MnFePd (space group I4mm) was studied in vdW-DF-cx, where its DOS within ~0.4 eV of EF equals 1.179 states/eV per atom and its maximum local spin moment equals 2.505 μ_B. Within DFT (LDA), HfZrN2 (space group Pmmn) is found to have a DOS within ~0.4 eV of EF of 0.255 states/eV per atom. Within DFT-PBEsol, TiCo₄Ni₃Si₄ (space group Pm) is found to have a DOS within ~0.4 eV of EF of 0.703 states/eV per atom. Within LAK, WMoAl₁₀ (space group P312) (uniaxial strain ε = +2% along [11-20]) is found to have a DOS within ~0.4 eV of EF of 0.177 states/eV per atom.